Calculated properties

When the (11-20) surface of KNaCd2Sb2 [P-3m1] (9.6 Å film) is calculated with PBEsol+D3 (remark: doubtful: it includes the strain energy of another functional's geometry), the surface energy is 0.54 J/m².
When Hf4AlC2Se (11-20) [P-6m2, hexagonal] (8.3 Å thin film) is calculated with r2SCAN+SOC (remark: doubtful: it includes the strain energy of another functional's geometry), the surface energy is 2.21 J/m².
When the (110) surface of Fe5CoNi4 [P4/mmm] (3.5 Å film) is calculated with DFT-r2SCAN, the surface energy is 2.48 J/m².
When MgSnP (10-11) [R-3m, rhombohedral] (7.6 Å thin film) is calculated with PET-MAD-S 1.6 (machine-learned potential), the surface energy is 0.67 J/m².
We ran EAM (force field) on MgPt5Pd2 (100) [I4/mmm, tetragonal] (5.8 Å thin film) and found that its surface energy is 1.75 J/m².
We ran DFT-HSE06 on Ru2CuAl3 (001) [Pmma, orthorhombic] (12.6 Å thin film) (remark: doubtful: it includes the strain energy of another functional's geometry) and found that its surface energy is 1.43 J/m².
We ran optB88-vdW on Sc3As2Se (010) [Immm, orthorhombic] (10.8 Å thin film) (remark: doubtful: it includes the strain energy of another functional's geometry) and found that its surface energy is 0.78 J/m².
We ran DFT-HSE06 on the (001) surface of AuAg [Pmma] (10.0 Å film) (remark: doubtful: it includes the strain energy of another functional's geometry) and found that its surface energy is 0.78 J/m².